Calculated properties

cubic BAs [F-43m], sheared along [100] on (001), cell otherwise free to relax by r²SCAN => distance between the B-As neighbours that the load stretches most (at 17.5% shear strain) 2.174 Å, distance between the B-As neighbours that the load stretches most (at 21% shear strain) 2.193 Å, distance between the B-As neighbours that the load stretches most (at 24.5% shear strain) 2.217 Å, distance between the B-As neighbours that the load stretches most (at 28% shear strain) 2.240 Å, distance between the B-As neighbours that the load stretches most (at 31.5% shear strain) 2.263 Å, distance between the B-As neighbours that the load stretches most (at 35% shear strain) 2.287 Å